First-principles data

Formula	Space group	Theory	Result
La2Rh4AuAs3	P-4m2	r²SCAN	real part of the dielectric constant at a wavelength of 633 nm 3.0; Im(ε) at 633 nm 17
tetragonal La₂SSb₂Te	P4mm, No. 99	r2SCAN+rVV10	ε_2^inter(3 eV) 8.7; ε_2^inter(5 eV) 9.6
cubic EuF₆Fr₂Tl	Fm3̄m, No. 225	r²SCAN	E_f -3.1 eV/atom
tetragonal Pd₃Sn₄Y₂Zn	P4̄m2, No. 115	r²SCAN	V_zz(Y) 4.52 ×10²¹ V/m²; asymmetry parameter of the electric field gradient at Y 0.05; V_zz(Zn) -1.45 ×10²¹ V/m²; asymmetry parameter of the electric field gradient at Zn 0.00; unsigned quadrupole coupling constant (QCC) of Zn 4.29 MHz; frequency of the uppermost Zn NQR line 1.29 MHz
triclinic C₁₃H₁₂Cl₂N₄OPb	P1̄, No. 2	r2SCAN+rVV10	11 component of the elastic stiffness tensor in Voigt notation 30.4 GPa; 12 component of the elastic stiffness tensor in Voigt notation 16.7 GPa; 13 component of the elastic stiffness tensor in Voigt notation 17.8 GPa; 22 component of the elastic stiffness tensor in Voigt notation 29.9 GPa; 23 component of the elastic stiffness tensor in Voigt notation 22.2 GPa; 33 component of the elastic stiffness tensor in Voigt notation 29.1 GPa
tetragonal SbSiZr	P4/nmm, No. 129	r²SCAN	11 component of the elastic stiffness tensor in Voigt notation 202 GPa; 12 component of the elastic stiffness tensor in Voigt notation 60.2 GPa; 13 component of the elastic stiffness tensor in Voigt notation 66.0 GPa; 33 component of the elastic stiffness tensor in Voigt notation 223 GPa; 44 component of the elastic stiffness tensor in Voigt notation 94.9 GPa; 66 component of the elastic stiffness tensor in Voigt notation 111 GPa
YTiIr2	Fm-3m	r²SCAN	absorption cross section per unit volume of a small sphere in water from 400 to 700 nm 15 μm²/μm³; absorption cross section per unit volume of a small sphere in water from 700 to 1350 nm 4.8 μm²/μm³
Ba2SrIn2As4	C2/m	r2SCAN+rVV10	CBM effective mass 0.29 m₀
monoclinic Pd₃SbSn	Cm, No. 8	r²SCAN	mean atoms-in-molecules (AIM) basin volume for Pd 18.1 Å³; mean atoms-in-molecules (AIM) basin volume for Sn 18.3 Å³; mean atoms-in-molecules (AIM) basin volume for Sb 22.9 Å³
orthorhombic FrLaSe₃Zn	Cmcm, No. 63	r2SCAN+rVV10	number of 5d electrons per lanthanum atom in filled states 1.8; number of 4f electrons per lanthanum atom in filled states 0.2; lanthanum 4f band centre (filled states only, valence band top at zero) -0.71 eV; number of 3d electrons per zinc atom in filled states 10; zinc 3d band centre (filled states only, valence band top at zero) -6.13 eV; number of 4p electrons per selenium atom in filled states 4.9
tetragonal CFe₂Ga₂La	P4/mmm, No. 123	r²SCAN	ε_2^inter(3 eV) 14; ε_2^inter(5 eV) 10
cubic Ag₄BiSr	F4̄3m, No. 216	r²SCAN	bare intraband plasma frequency ħω_p 3.80 eV; lowest plasmon excitation energy 0.67 eV; interband threshold energy E_ib 0.79 eV; width of the transparency window above the plasmon 0.12 eV; −Re(ε)/Im(ε) at a wavelength of 633 nm 0.18; solar absorptance of an opaque sample 42 %
orthorhombic BrMnSbSe₂	Pnma, No. 62	r2SCAN+rVV10	CBM effective mass 0.40 m₀
tetragonal Ag₄Ca₃Y	P4/mmm, No. 123	r²SCAN	density of states at the Fermi energy 0.81 per eV per atom
VO(SO4)·3H2O	P21/c	r2SCAN+U+rVV10	μ_0M_s 0.077 T
K2HgReCl8	P2/m	r2SCAN+rVV10	unsigned on-site spin magnetic moment (Re, w/ SOC) 1.75 Bohr magnetons